DFT results

When Zr3NiN [Cmcm] is calculated with AM05, the formation enthalpy is -1.09 eV/atom.